Calculated properties

Formula; Case; Theory; Remark; Result
gas-phase reaction Se(nPr)2 → Se(nPr) + nPr; -; ωB97M-V//PBE0-D3(BJ); -; "bond strength as the dissociation enthalpy at T = 298 K 263.2 kJ/mol; Gibbs energy change on reaction at 298 K and 1 bar 203 kJ/mol; Gibbs energy change on reaction at 500 K and 1 bar 161 kJ/mol; Gibbs energy change on reaction at 700 K and 1 bar 118 kJ/mol"
gas-phase reaction NiCl2(SMe2) → NiCl2 + Me2S; -; PBE0-D3(BJ); this method missed its lab check; "bond strength as the dissociation enthalpy at T = 298 K 111.0 kJ/mol; reaction entropy at a temperature of 298 K and a pressure of 1 bar 132 J/(mol K)"
the gas-phase reaction Y(NHtBu)3 → Y(NHtBu)2 + NHtBu; -; PBE0-D3(BJ); not checked against measurements; "bond strength as the dissociation enthalpy at T = 298 K 368.1 kJ/mol; reaction entropy at a temperature of 298 K and a pressure of 1 bar 210 J/(mol K)"
the gas-phase reaction Bi(nPr)Cl2 → BiCl2 + nPr; -; r2SCAN-D4//PBE0-D3(BJ); not checked against measurements; bond strength as the dissociation enthalpy at T = 298 K 182.3 kJ/mol
gas-phase reaction GaCl2(OSiMe3) → GaCl2 + OSiMe3; -; r2SCAN-D4//PBE0-D3(BJ); not checked against measurements; bond strength as the dissociation enthalpy at T = 298 K 407.8 kJ/mol
gas-phase reaction WOI4 → WOI3 + I; -; ωB97M-V//PBE0-D3(BJ); unsure, as CCSD(T) disagrees; "bond strength as the dissociation enthalpy at T = 298 K 86.4 kJ/mol; Gibbs energy change on reaction at 298 K and 1 bar 40 kJ/mol; Gibbs energy change on reaction at 500 K and 1 bar 8 kJ/mol; Gibbs energy change on reaction at 700 K and 1 bar -24 kJ/mol"
gas-phase reaction SnCl4(OH2) → SnCl4 + H2O; -; ωB97M(2)//PBE0-D3(BJ); not checked against measurements; bond strength as the dissociation enthalpy at T = 298 K 25.3 kJ/mol
gas-phase reaction HfCl3(NH2) → HfCl2(NH2) + Cl; -; ωB97M(2)//PBE0-D3(BJ); not checked against measurements; bond strength as the dissociation enthalpy at T = 298 K 506.0 kJ/mol
the gas-phase reaction TiH(OMe)3 → TiH(OMe)2 + OMe; -; CCSD(T)//PBE0-D3(BJ); not checked against measurements; bond strength as the dissociation enthalpy at T = 298 K 434.3 kJ/mol
gas-phase reaction Al(dmap)3 → Al(dmap)2 + dmap; dmap: 1-dimethylamino-2-propoxo; r2SCAN-D4//PBE0-D3(BJ); not checked against measurements; bond strength as the dissociation enthalpy at T = 298 K 457.4 kJ/mol
gas-phase reaction SiCl4(PMe3) → SiCl4 + PMe3; -; r2SCAN-D4//PBE0-D3(BJ); not checked against measurements; bond strength as the dissociation enthalpy at T = 298 K 22.7 kJ/mol
gas-phase reaction ZnEt2(NH3) → ZnEt2 + NH3; -; PBE0-D3(BJ); not checked against measurements; "bond strength as the dissociation enthalpy at T = 298 K 31.1 kJ/mol; reaction entropy at a temperature of 298 K and a pressure of 1 bar 135 J/(mol K)"